First-principles data

According to r2SCAN+rVV10, a free-standing Hf0.5Zr0.5O2 slab (parent phase: polar orthorhombic Pca21, orientation: (111), cation layers: 3) (polar axis c, Hf and Zr in alternate planes, with 4 H2O taken up on each face and 1 × (H⁺ taken off on the positive face and H⁺ added on the negative face) per 45 Å² cell) (remark: not checked against measurements) has an E_surf (mean of both faces, relative to the crystal and free H2O at 0 K) of -0.3 J/m², a relative energy ΔE taking the bulk m-phase (P21/c) and isolated H2O at 0 K as zero of -100.0 meV per cation, an energy of the parent bulk crystal relative to the bulk monoclinic (P21/c) phase of 38.7 meV per cation and a H2O adsorption energy per cell relative to the bare film (negative = favorable) of -10.689 eV.